Calculated properties

* W₂YRbO₈ [P4/nnc, no. 126]: HSE06 hybrid DFT formation enthalpy -2.55 eV atom⁻¹
* Ti₂SiO₅ [I4₁/amd, no. 141]: r2SCAN meta-GGA largest atom-resolved magnetic moment 0.49 Bohr magnetons, μ0M 0.00 T, FM stabilisation energy against the most favourable competing order -55 meV per magnetic atom
* BeLiNaO₂ [Pbcm, no. 57]: a learned potential, which relaxed it where DFT didn't average atomic volume at the MLIP-relaxed geometry 8.88 Å3/atom, formation energy from geometry optimization with a machine learning interatomic potential alone -2.262 eV atom⁻¹, energy above the hull after geometry optimization with a machine-learning force field alone 83 meV per atom
* CrNiKF₆ [F-43m, no. 216], transition: Curie: PBE+U linear response, Monte Carlo Curie temperature from linear-response exchange parameters 128 K
* LiSrVO4 [Cc]: r2SCAN+rVV10 formation enthalpy -2.92 eV atom⁻¹
* LuPbNaO₄ [Pmc2₁, no. 26]: r2SCAN meta-GGA net magnetic moment μ 0.00 μB per atom
* TiCeBa₂O₆ [Fm-3m, no. 225]: r2SCAN meta-GGA V/N 14.9 Å3/atom
* ZnPd₂Hf [Fm-3m, no. 225]: r2SCAN meta-GGA formation enthalpy -0.68 eV atom⁻¹
* SI₂O₆ [C2/c, no. 15]: r2SCAN+rVV10 net magnetic moment μ 0.00 μB per atom
* Al₂Be₃Sc₃B [P-62m, no. 189]: DFT (PBE) formation enthalpy -0.15 eV atom⁻¹
* AlNaC [P4/nmm, no. 129]: r2SCAN meta-GGA V/N 13.2 Å3/atom
* ZrCo₂Se₂I₄ [P-3m1, no. 164]: r2SCAN+rVV10 D_calc 5.62 g/cc, E_compound − E_competing phases 53 meV per atom, cohesive energy 3.69 eV atom⁻¹
* Zn₄Au₃ [I-43d, no. 220]: DFT (PBE) D_calc 11.78 g/cc, E_compound − E_competing phases 63 meV per atom, cohesive energy 2.08 eV atom⁻¹, DOS at EF 0.32 per eV per atom
* AuCsO [I4/mmm, no. 139]: HSE06+D3 formation enthalpy -0.80 eV atom⁻¹
* LiReO4 [Cmc21]: r2SCAN+U D_calc 3.62 g/cc, E_compound − E_competing phases 18 meV per atom [measured: LiReO4 (phase not stated): density = 4.61 g/cm³]
* VLiSiO₅ [C2, no. 5]: r2SCAN+U net magnetic moment μ 0.00 μB per atom
* ZnNa₂H₄ [I-4, no. 82]: r2SCAN meta-GGA D_calc 1.76 g/cc, cohesive energy 2.02 eV atom⁻¹
* Mg₂Na₂OS₂ [I4/mmm, no. 139]: r2SCAN+rVV10 D_calc 2.53 g/cc, cohesive energy 3.99 eV atom⁻¹
* Sr4MnO5 [P21/m]: r2SCAN meta-GGA V/N 16.3 Å3/atom
* IrTe₆I₃ [R-3c, no. 167]: r2SCAN+D4 V/N 35.0 Å3/atom
* CeHSe [P6₃/mmc, no. 194]: DFT (PBE) D_calc 6.58 g/cc, E_compound − E_competing phases -112 meV per atom, cohesive energy 4.45 eV atom⁻¹, DOS at EF 2.61 per eV per atom
* Ti2CN [I41/amd]: r2SCAN meta-GGA formation enthalpy -1.51 eV atom⁻¹
* Rh₂TaHf [I4/mmm, no. 139]: DFT (PBE) V/N 16.7 Å3/atom
* Ca₄Sb₂Te [I-42d, no. 122]: diffusion Monte Carlo on cohesion (with LDA's fixed nodes) atomisation energy per atom calculated with diffusion QMC 3.49 eV atom⁻¹
* LaLiS₂ [Pnma, no. 62]: r2SCAN meta-GGA formation enthalpy -2.16 eV atom⁻¹
* Zr₃Ba₃O₆N₂ [C2/m, no. 12]: diffusion Monte Carlo on cohesion (with LDA's fixed nodes, against r2SCAN) diffusion Monte Carlo correction to the cohesive energy 0.00 eV atom⁻¹
* CuCrO₅P [C2/c, no. 15]: PBE+U largest atom-resolved magnetic moment 2.45 Bohr magnetons, μ0M 0.27 T, FM stabilisation energy against the most favourable competing order 3 meV per magnetic atom
* Mn₂F₅ [C2/m, no. 12]: r2SCAN+U net magnetic moment μ 0.00 μB per atom
* SnMn₂SeS₃ [Amm2, no. 38]: r2SCAN meta-GGA largest atom-resolved magnetic moment 4.33 Bohr magnetons, μ0M 0.00 T, FM stabilisation energy against the most favourable competing order -88 meV per magnetic atom
* NbO [Pm-3m]: linear response in PBEsol electron-phonon coupling constant λ 0.47
* MgBa₂LiAs₂ [Ibam, no. 72]: r2SCAN meta-GGA D_calc 4.69 g/cc, E_compound − E_competing phases 74 meV per atom, cohesive energy 3.23 eV atom⁻¹, DOS at EF 0.60 per eV per atom
* KCo4O8 [P21/m]: HSE06 hybrid DFT calculated energy band gap 1.51 eV